First-principles data

* CaMg2P2O8 (P-3): r²SCAN (remark: without LO-TO splitting) highest-frequency Γ mode without LO–TO splitting 1197 cm⁻¹